Formula  Space group  Case  Theory  Remark  Result
gas-phase reaction Sn(nPr)Cl3 → SnCl3 + nPr  -  -  ωB97M(2)//PBE0-D3(BJ)  -  bond dissociation enthalpy at 298 K 286.5 kJ/mol
amorphous HfO2 with 6.7 OH per nm²  -  reaction O-H* + Hf(NEtMe)4 → O-Hf(NEtMe)3* + HNEtMe (Hf(NEtMe)4 = tetrakis(ethylmethylamido)hafnium) at a full inhibitor layer of (dimethylamino)trimethylsilane (bound by SiMe3(NMe2) + H* → SiC3H9* + C2H7N; 2.5 per nm²), 1.19 nm² cell, gas at 10 Pa  transition-state theory on HSE06-D3(BJ)//r²SCAN+rVV10  not checked against measurements; a surface atom is drawn up, over an unknown barrier; from a constrained structure, not a true saddle; one patch of a glass that a learned potential made; the top may be a constrained point on the way into the layer; with estimated vibrations  Arrhenius activation energy of the reaction from the adsorbed state (250 °C) 1.61 eV; log10 of the rate constant of the reaction from the adsorbed state in s⁻¹ (250 °C) -6.1; log10 of the reverse rate constant in s⁻¹ (250 °C) 3.4; log10 of the reaction probability per collision (250 °C) -17.2
(101) face of alpha-cristobalite SiO2 carrying 4.9 hydroxyls per square nanometre as single silanols  -  Cl atom (bonded to Zn; accepting an H bond from O; one of 2 alike) of intact adsorbed ZnCl2, coverage 0.61 per nm²  r²SCAN+rVV10  -  bond length Cl-Zn 2.16 Å; hydrogen-bond length from H to its acceptor (accepted from O) 2.14 Å; height above the adsorbate-free surface's top heavy atom 1.7 Å
two-step Ru(C6H6)(1,3-CHD) → O3 dosing sequence for thermal atomic layer deposition of Ru on the (10-15) face of Ru  -  doses: 10 Pa for 2 s then 100 Pa for 10 s, with 5 s purges, chd: 1,3-cyclohexadiene  a mean-field microkinetic model on RPBE//rev-vdW-DF2 (worse than guessing on published processes)  this model missed its lab check; every site acts as a step edge in the model; the precursor already loosens a ligand as it lands; the model has no sink for the precursor's carbon, so any that stays limits growth; saturation is unsure, as dense layers rebuild the surface; etching; that may be false, as this functional puts deposition too far uphill; the outcome rests on a by-product's vapour pressure, which is very unsure; etching may be this functional's error  net Ru growth per cycle (400 °C) -22000 atoms/nm²
indium gallium zinc oxide  #10  interstitial N atom (N_i), Ga and Zn ordered in rows, charge +1, spin 1, about Cs symmetry, nucleus: N with 1 O at 1.24 Å and 2 In at 2.26 Å, part of the defect and with the most spin  DFT-HSE06  this charge is never the stable one  principal ¹⁴N hyperfine value (smallest in size) -13.6 MHz; principal ¹⁴N hyperfine value (middle in size) 32.6 MHz; principal ¹⁴N hyperfine value (largest in size) 43.8 MHz; core-polarization part of the isotropic ¹⁴N hyperfine coupling -32.9 MHz
gallium zinc oxide (amorphous, 5 Ga per 1 Zn)  -  Ga atom (bonded to 4 O at 1.82 to 1.86 Å) (the highest in coupling of 3 such), defect-free, quenched sample 1  DFT-r2SCAN  such values missed their lab check; a learned potential made the glass  quadrupole coupling C_Q of ⁷¹Ga 10.0 MHz; field-gradient asymmetry η 0.39
Mo(CH3NCH2)_ads → Mo_ads + CH3NCH2_ads step on the Si-terminated Mo3Si(110) surface  -  -  optB88-vdW//rev-vdW-DF2  the same calculation in rev-vdW-DF2 missed its lab check  activation barrier from the adsorbed reactant 1.05 eV
gas-phase dissociative ionization e⁻ + NbCl4(SMe) → NbCl4⁺ + SMe + 2 e⁻  -  -  PBE0-D3(BJ)//ωB97X-D3(BJ)  not checked against measurements  thermochemical threshold energy at 0 K 9.83 eV
the Cu adatom on Al-terminated C2/m CuAl(11-1)  -  top atoms shifted to the lowest form found in the cut's own cell, cell with β = 125°  RPBE  the same calculation in r2SCAN missed its lab check on pure metals' adatoms; its lowest form is Cu on Al's site plus Al adatom; a lower form of the defect may exist; this form of the face wouldn't be stable in equilibrium; the path runs obliquely to this direction  migration barrier (along [1-10]) 0.49 eV; activation energy of diffusion, formation plus migration (along [1-10], stoichiometric crystal at 300 °C) 0.94 eV; migration barrier counted from the lowest metastable state on its path (along [1-10]) 0.44 eV; migration barrier (across [1-10]) 0.49 eV; activation energy of diffusion, formation plus migration (across [1-10], stoichiometric crystal at 300 °C) 0.94 eV; migration barrier counted from the lowest metastable state on its path (across [1-10]) 0.44 eV
the second intermediate in the aqueous oxidation of the Si-H bond of Si(NH2)3-H (a cluster model of hydrogen-rich nitride or polysilazane) by H2O2  -  3 further explicit waters, etchant at 1 mol/L, multistep oxidation; at this point: adduct  B3LYP-D4/C-PCM  -  Si-H distance (bond to the leaving group) 1.483 Å; Si-O distance (new bond) 1.684 Å; angle between the new bond and the bond to the leaving group 117 degrees
amorphous Al2O3 surface bearing 7.2 OH groups per nm²  -  reaction [C6H4N3]* + Mo(CO)6 → [C6H4N3]Mo(CO)5* + CO at a full inhibitor layer of benzotriazole (bound by benzotriazole + OH* → C6H4N3* + H2O; 3.6 per nm²), less one molecule per cell,, 1.11 nm² cell  optB88-vdW//r²SCAN+rVV10  not checked against measurements; an unconfirmed saddle; one patch of a glass that a learned potential made; the slab has a lower form  transition-state energy (relative to the separated reactants) 0.52 eV; activation barrier (from the adsorbed state) 1.53 eV
ZrO2  P42/nmc  interstitial Ti  DFT-r2SCAN  the spin is unsure; a lower state may be missing; this charge state isn't settled  local moment on the Ti atom (charge +2, in its PAW sphere) 1.24 μB; local moment on the Ti atom (charge +1, in its PAW sphere) 0.64 μB
rutile tin(IV) oxide  -  Cu substituting for Sn (CuSn), in the growth that favours it most, with chemical potentials relative to the elements of -0.47 eV for Cu and -3.41 eV for Sn  r²SCAN with HSE06 band edges  not checked against measurements  formation energy with Fermi level at valence band top (charge +1) 2.61 eV; formation energy with Fermi level at valence band top (charge 0) 3.27 eV; formation energy with Fermi level at valence band top (charge -1) 4.30 eV; formation energy with Fermi level at valence band top (charge -2) 7.39 eV; formation energy with Fermi level in mid gap 2.88 eV
Ge:Bi (Fd-3m, 3.12 at.% substitutional, N_Bi = 1.4×10²¹ cm⁻³)  -  periodic array of neutral dopants, at the undoped r2SCAN lattice, no spin-orbit coupling, conduction band edge taken at L  TASK on r²SCAN geometries  not checked against measurements  energy of the conduction valley at Γ relative to the band edge (undoped host) -0.077 eV; change on doping in the energy of the conduction valley at Γ relative to the band edge 0.020 eV; energy of the conduction valley at 0.81 of the way from Γ to X relative to the band edge (undoped host) 0.439 eV; change on doping in the energy of the conduction valley at 0.81 of the way from Γ to X relative to the band edge -0.053 eV
Sr2Rh5B4  #69  r2SCAN structure, axes a < b < c  LAK  -  ballistic conductance per area (across the (111) plane) 0.394 ×10¹⁵ S/m²
lutetium tritelluride  #63  r2SCAN structure, axes a < c < b  DFT-r2SCAN  without dispersion, so weakly bound layers or chains may lie too far apart  mean Fermi velocity 15.4 ×10⁵ m/s
adsorbed SiCl layer on the Si-terminated (210) surface of HfSi (lattice constants b < c < a)  -  1.07 nm² cell  r²SCAN+rVV10//rev-vdW-DF2  not checked against measurements; at best metastable in rev-vdW-DF2  mean formation energy per adsorbate (1.9 per nm², against SiH4(g), HCl(g) and H2(g)) -1.45 eV; mean formation energy per adsorbate (2.8 per nm², against SiH4(g), HCl(g) and H2(g)) -1.36 eV
the reactant complex of the gas-phase oxidative addition RhCl(PF3)2 + Si2H6 → Rh(SiH3)2Cl(PF3)2  -  singlet  PBE0-D3(BJ)//ωB97X-D3(BJ)  not checked against measurements  enthalpy at 298 K relative to the separated reactants -100.2 kJ/mol
polar dissociation of an isolated RhOBr molecule to RhO⁺ and Br⁻ by electron impact  -  -  B2GP-PLYP-D3(BJ)//ωB97X-D3(BJ)  not checked against measurements  thermochemical threshold energy at 0 K 8.28 eV
clean Co(0001)  -  Si atom (in H4Si2; bonded to 2 H and Si, and to 3 Co of the surface; one of 2 alike) of reacted Si2H6 (split into H4Si2 (on Co) and 2 × H (on Co)), coverage 1.19 per nm²  r²SCAN ΔSCF on r²SCAN+rVV10 geometries  not checked against measurements; other products may be lower  core-level Si 2p3/2 binding-energy shift (relative to Si bonded to 3 H and Si in gaseous Si2H6, after adding the adsorbate-free surface's work function) -2.19 eV; initial-state part of the Si 2p3/2 shift (relative to Si bonded to 3 H and Si in gaseous Si2H6, after adding the adsorbate-free surface's work function) 1.15 eV; final-state (screening) part of the Si 2p3/2 shift (relative to Si bonded to 3 H and Si in gaseous Si2H6, after adding the adsorbate-free surface's work function) -3.34 eV
bare Si(001)-(2×1) surface, biaxial strain −1.5%  -  reaction In (adatom) + Si (top layer) → In (top layer) + Si (adatom) (incorporation of an adatom), 2.29 nm² cell  RPBE//r²SCAN+rVV10  not checked against measurements  incorporation energy (negative if favourable) 0.79 eV
oxygen-deficient Sc-doped rutile TiO2 (2 Ti-site Sc and 1 O vacancy in 8 f.u.)  -  lowest arrangement found, (101) film clamped to the lattice of IrO2, space group P1, the ideal rutile cell's axes, single domain at 0 K and fixed strain  DFT-PBEsol  the same calculation in r2SCAN+rVV10 missed its lab check; undoped rutile TiO2 comes out much too soft  mean static permittivity 38.3; static permittivity normal to the film 44.5; static permittivity along a 37.7; static permittivity along b 34.9; static permittivity along c 42.4
Re2SbO6  #15  r2SCAN structure, axes b < c < a  PBEsol + Boltzmann transport with a constant relaxation time  the same calculation in r2SCAN missed its lab check on Hall coefficients for a constant mean free path; so anisotropic that a polycrystal's value can lie far from the mean  ordinary weak-field Hall coefficient at 295 K (negative if electron-like) (averaged over directions) -5.90 ×10⁻¹⁰ m³/C
elemental silicon  -  substitutional B atom paired with an interstitial Cr atom (B_Si–Cr_i), charge +1, spin 2, about Cs symmetry, nucleus: Si with 4 Si at 2.35 to 2.46 Å and 1 Cr at 2.47 Å, 2.47 Å from the atom with the most spin, mean of 2 alike  DFT-HSE06  the isotropic part lacks core polarization  principal ²⁹Si hyperfine value (smallest in size) 5.64 MHz; principal ²⁹Si hyperfine value (middle in size) 10.4 MHz; principal ²⁹Si hyperfine value (largest in size) 11.1 MHz
rutile magnesium difluoride  #136  Cl substituting for F (ClF)  r²SCAN with HSE06 band edges  a further charge may be stable; the carriers may be the host's own; a charge may not be stable  highest stable charge 2 e
W at the coincidence interface of Rh(111) with Si-terminated 3C-SiC(111)  -  one solute atom per 0.75 nm², matched at 4:3 surface cells, rotated by 30°, SiC strained by 0.7% and 0.7%  RPBE  not checked against measurements; an idealized interface, with no sites tried inside the SiC  segregation energy from a substitutional site in bulk Rh (negative if bound) (most stable site) -0.07 eV
single gas-phase pair of neutral Be and Ar atoms  -  lowest electronic state found, relative to the separate atoms  scalar-relativistic LDA  not checked against measurements  interaction energy (0.3 Å apart) 804.3 eV; interaction energy (0.35 Å apart) 564.0 eV; interaction energy (0.4 Å apart) 405.6 eV; interaction energy (0.45 Å apart) 299.6 eV; interaction energy (0.5 Å apart) 227.7 eV; interaction energy (0.6 Å apart) 143.0 eV
2H-molybdenum(IV) selenide  -  Ge substituting for Se (GeSe)  r²SCAN+rVV10 with HSE06 band edges  -  transition level above valence band (-1/-2) 1.06 eV; transition level below conduction band (-1/-2) 0.33 eV
bare MgO(100) surface  -  surface O atom (bonded to 4 Mg, and to Ti of the adsorbate; 0.5 Å above the adsorbate-free surface's top heavy atom) beside intact adsorbed TiCl4, coverage 0.71 per nm²  PBEsol ΔSCF on r²SCAN+rVV10 geometries  its lab check passed, but had no case like this; a bond of the surface opens  core-level O 1s binding energy (from the vacuum level of the adsorbate-free surface, calibrated to one measured line) 535.94 eV; core-level O 1s binding-energy shift (relative to the substrate's own line) 1.90 eV
metallic silver  -  substitutional Sb atom (SbAg)  DFT-r2SCAN  the same calculation in PBEsol missed its lab check  relaxation volume 8.0 Å³; slope of the formation energy with tensile biaxial strain in the (111) plane -56 meV/%; slope of the formation energy with tensile strain under uniaxial stress along [100] -7 meV/%
clean Pt(111)  -  one impact of a neutral 6.8 eV Xe atom, incident at 45° from the normal, on a line that passes 0.44 Å from Pt at the top and 1.89 Å from Pt at the top, slab at 0 K, depths below the host's highest atom, negative above it  r²SCAN molecular dynamics  one trajectory, not a mean  kinetic energy of the slab (at 1.3 fs) 0.00 eV; kinetic energy of the slab (at 24 fs) 0.00 eV; kinetic energy of the slab (at 44.4 fs) 0.00 eV; kinetic energy of the slab (at 64.8 fs) 0.00 eV; kinetic energy of the slab (at 85.8 fs) 0.02 eV; kinetic energy of the slab (at 108.8 fs) 0.27 eV
wurtzite GaN  P63mc  Be on Ga's site, charge -1, no free-carrier scattering, averaged over directions  PBEsol (partly with r²SCAN force constants) + T-matrix and Boltzmann transport  the same calculation in r2SCAN missed its lab check on dopants that give free carriers; the defect's scattering is probably a little low  threshold defect concentration (lowering the lattice thermal conductivity at 300 K by 10%) 1.6e+19 cm⁻³; threshold defect concentration (lowering the lattice thermal conductivity at 300 K by 50%) 2.9e+20 cm⁻³